Simulation summary

[r2SCAN] Mg2CrTaN4 (P2/m), one chromium and one tantalum atom with their lattice sites swapped, charge: 0: energy to exchange two nearby atoms = -0.25 eV
[r2SCAN] Th5Pb4 (P63/mcm), one lead and one thorium atom with their lattice sites swapped, charge: 0: energy to exchange two nearby atoms = 2.48 eV
[r2SCAN] Ca6HfO8 (Fm-3m), one calcium and one hafnium atom with their lattice sites swapped, charge: 0: energy to exchange two nearby atoms = 2.06 eV
[r2SCAN+U] AlMoO3 (P21/m), one aluminum and one molybdenum atom with their lattice sites swapped, charge: 0: energy to exchange two nearby atoms = 2.05 eV
[r2SCAN+rVV10] ordered Mg0.5Cd0.5Te (R3m), one cadmium and one magnesium atom with their lattice sites swapped, charge: 0: energy to exchange two nearby atoms = 0.00 eV
[r2SCAN] Ba3Al2N4 (Pnna), Al and Ba on each other's sites, charge: 0 (remark: ends as another defect, in which an exchanged atom lies far from the site that it was given): energy to exchange two nearby atoms = 4.52 eV
[r2SCAN] Fe11Si5 (Pm-3m), one iron and one silicon atom with their lattice sites swapped, charge: 0: energy to exchange two nearby atoms = -0.74 eV
[r2SCAN] sulvanite Cu3NbSe4 (P-43m), Cu and Nb on each other's sites, charge: 0: energy to exchange two nearby atoms = 3.07 eV
[r2SCAN] YTa3N6 (P21/m), one tantalum and one yttrium atom with their lattice sites swapped, charge: 0: energy to exchange two nearby atoms = 1.44 eV
[r2SCAN] ZnMoO4 (P2/c), Mo and Zn on each other's sites, charge: 0: energy to exchange two nearby atoms = 3.27 eV
[r2SCAN] SrTiSi2O7 (Cmcm), Si and Ti on each other's sites, charge: 0: energy to exchange two nearby atoms = 2.58 eV
[r2SCAN] Sc2Ni2Si3 (Cmcm), one nickel and one silicon atom with their lattice sites swapped, charge: 0: energy to exchange two nearby atoms = 0.58 eV